First-principles data

Task: estimate the DFT-PBEsol result for Ti5Co6Ni (Immm).
Answer: θ_D^el 445.2 K

Task: estimate the HSE12s result for a (010) slab of Ga3Al2As4Sb (Cm) (t_film = 8.2 Å).
Answer: ionisation energy 5.48 eV